{"compound": "MgF2(110)", "system": "reaction Mg(OCH3)* + F* + CH3OH(g) → Mg(OCH3)2* + HF(g) at a top Mg atom (originally bonded to 5 F), 1.58 nm² cell", "method": "rev-vdW-DF2//r2SCAN+rVV10", "remark": "not checked against measurements; a state may be metastable", "energy of reaction for ligand uptake [eV]": 0.68}
{"compound": "α-cristobalite SiO2(101) with 4.9 single silanols per nm²", "system": "band of the wag of CH2 bonded to C and Mo (mixed with the rock of CH3 bonded to C; one mode per cell) at the reacting site after the step O-MoCl4* + BEt3 → O-MoEtCl3* + BEt2Cl (earlier: MoCl5 binds at O-H and loses Cl as HCl), 1.6 nm² cell", "method": "r2SCAN+rVV10", "remark": "not checked against measurements; the product may have lower forms", "IR intensity per cell from the dynamic dipole normal to the surface [km/mol]": 1.0}
{"compound": "rutile germania", "system": "N in an interstitial position, under the most favourable growth conditions for the dopant, Δμ_N = -1.03 eV relative to the elemental phase", "method": "r2SCAN with HSE06 band edges", "remark": "a lower state may be missing; not checked against measurements", "defect formation energy at the valence band maximum (q = +3) [eV]": 2.79}
{"compound": "hydroxylated bixbyite In2O3(111) substrate with 3.4 × 10¹⁴ bridging OH groups/cm²", "system": "F atom (in C2F3O2; bonded to C; one of 3 alike) of the adsorbed product of the step OH* + CF3COOH → O2CCF3* + H2O, coverage = 0.56/nm2", "method": "HSE06 ΔSCF on r2SCAN+rVV10 geometries", "remark": "its lab check passed, but had no case like this; the product may have lower forms", "BE(F 1s) relative to E_vac of the surface prior to adsorption (single-line experimental calibration) [eV]": 693.00}
{"compound": "otherwise H-passivated Ge(001)-2×1 surface", "system": "reaction GeCl4(g) → GeCl3* + Cl* (dissociative adsorption; GeCl3 goes to the Sn atom and Cl to the Ge atom) at neighbouring atoms of two dimers in one row (bare Ge and bare Sn), lateral cell area of 2.56 nm²", "method": "HSE06-D3(BJ)//r2SCAN+rVV10 with a ωB97M-V cluster correction", "remark": "r2SCAN+rVV10 missed its lab check on barriers; a lower path may exist", "forward reaction barrier from the adsorbed state [eV]": 0.48, "relative energy of the transition state (zero = separated reactants) [eV]": -0.14, "backward reaction barrier [eV]": 2.46, "E_a,overall (largest energy increase from any state to a later one) [eV]": 0.48}
{"compound": "(0001) surface of β-Si3N4 terminated by NH2 (6.0 nm⁻²) and NH (6.0 nm⁻²)", "system": "etch step (*N)SiF3 + HCl(g) + NH3(g) → *NH + NH3(g) + SiClF3(g) (HCl breaking the last Si-N back bond, with NH3 as the proton's relay; once the site has reacted with 2 HF), 1.50 nm² slab model", "method": "HSE06-D3(BJ)//r2SCAN+rVV10 with a CCSD(T) cluster correction", "remark": "r2SCAN+rVV10 missed its lab check on barriers; a higher saddle may lie on the way", "transition state energy E_TS referenced to the free reactants [eV]": -0.07, "backward barrier from the surface-bound products [eV]": 1.24}
{"compound": "polar Pca2_1 Hf0.5Zr0.5O2(111) slab between the (0001) faces of two ruthenium electrodes shorted together", "system": "6 cation planes thick, ordered alloy, hcp Ru strained to fit the film, abrupt single-domain model, polarization counted from cubic fluorite, with Sr in place of all the outermost cations and 1 O removed for each outermost cation at its top interface, polarized toward the top interface", "method": "TASK on r2SCAN+rVV10 geometries", "remark": "the same calculation in HSE06 missed its lab check; rough, as the potential in the film isn't linear", "n-type Schottky barrier with polarisation pointing away from the interface [eV]": 1.98, "electron barrier Φ_e at the interface with positive bound polarization charge [eV]": 3.05, "p-type Schottky barrier with polarisation pointing away from the interface [eV]": 3.42, "Φ_p (P pointing toward the interface) [eV]": 2.34}
{"compound": "BaTiO3 perovskite, 1 Ba replaced by K and 1 Ti replaced by Nb, 8 formula units", "system": "single SQS, zero stress, space group Cm, pseudocubic a ≤ b ≤ c", "method": "DFT-PBEsol", "remark": "not checked against measurements; includes local shifts around the defects", "mean Ti polar displacement along the a axis [Å]": 0.103, "mean polar displacement Δ_Ti along b [Å]": 0.103, "average Ti polar off-centering along c [Å]": 0.104}
{"compound": "amorphous indium-zinc oxide (1:5 In:Zn)", "system": "O atom (bonded to 2 In and 2 Zn; 3.11 Å from the defect) at interstitial H (charge -1; as H on metal; nearest metals Zn at 1.6 Å, In at 1.9 Å, Zn at 2.2 Å, Zn at 3.1 Å and In at 3.2 Å)", "method": "DFT (r2SCAN)", "remark": "not checked against measurements; a learned potential made the glass; usually not the lowest form at this charge; includes a lasting rearrangement of the glass; without the cell's charged background, about 0.2 eV higher per unit of positive charge; with the core hole its sign may differ", "initial-state O 1s core-level binding energy shift relative to the O average in the defect-free film [eV]": 0.12, "initial-state oxygen 1s core-electron binding energy minus that of the same atom without the defect [eV]": 0.00}
{"compound": "cleavage of the Si–Ge bond by aqueous HF2⁻ in the SiH2(GeH3)-GeH3 cluster model of SiGe", "system": "6 added explicit waters, c(etchant) = 1 mol/L, along the associative path", "method": "PBE0-D3(BJ)/SMD//B3LYP-D4", "remark": "this method missed its lab check; the change with temperature is unreliable; rough, as its top isn't a saddle; ωB97M-V's barriers for Ge and SiGe are far above those from measured etch rates", "log10 k (Eyring, per bond, k in s⁻¹, 80 °C, 1 M etchant)": -2.2}
{"compound": "SiH3N(CH3)2 on Si-terminated Mo3Si(110) with a preadsorbed CO density of 3.0 × 10¹⁴ cm⁻²", "system": "lateral cell area: 1.35 nm²", "method": "rev-vdW-DF2", "nearest-neighbour N_ads–Si_surf distance [Å]": 1.99, "nearest-neighbour Si_ads–Mo_surf distance [Å]": 2.52, "shortest bond from adsorbate Si to surface Si [Å]": 2.59, "nearest-neighbour H_ads–Mo_surf distance [Å]": 1.82, "d_max(C-N) within the adsorbate [Å]": 1.49, "N-Si bond length of the adsorbed species [Å]": 1.89}
{"compound": "dissociation of adsorbed NH3 to adsorbed NH2 and H on Mo(110) with 2.3 preadsorbed acetylacetonate ligands per nm²", "system": "1.75 nm² cell, acac: acetylacetonate", "method": "RPBE//rev-vdW-DF2", "remark": "the layer rearranges into a lower form than its reference; the layer has a lower arrangement that the search missed", "activation barrier for the back reaction starting from separately adsorbed products [eV]": 1.38}